When a neutral K interstitial in KCuSe in P63/mmc (24-atom cell) is calculated with r2SCAN meta-GGA (remark: doubtful), the net spin moment of the cell is 0.099 μB and the largest spin moment on one atom is 0.005 μB.

We ran DFT-LDA on LaSc2In3 in P4/mmm (remark: doubtful: it includes the strain energy of another functional's geometry) and found that its formation energy is -0.51 eV/atom.

When a (100)-oriented Sr2Ag2Ga surface in C2/c (15.0 Å film) is calculated with HSE06 hybrid DFT (remark: doubtful), the density of states within about 0.2 eV of the Fermi level is 0.476 states/eV per atom.

When the (110) surface of Mg2SeTe in P4/mmm (11.4 Å film) is calculated with r2SCAN meta-GGA, the ionization potential is 5.48 eV.